| compound | case | theory | remark | Br 3d5/2 binding energy shift relative to Br bonded to Ti in gas-phase TiBr4 [eV] | ΔBE_initial(Br 3d5/2) vs. Br bonded to Ti in TiBr4(g) [eV] | electronic relaxation part of the bromine 3d5/2 XPS shift, referenced to Br attached to Ti in TiBr4 vapour [eV] |
|---|---|---|---|---|---|---|
| α-Al2O3 (0001) (hydroxylated, bridging OH: 15.3 nm⁻²) | Br atom (bonded to Ti; accepting an H bond from O; one of 4 alike) of intact adsorbed TiBr4, at a coverage of 0.73/nm² | r2SCAN ΔSCF on r2SCAN+rVV10 geometries | not checked against measurements | -3.70 | -2.71 | -0.99 |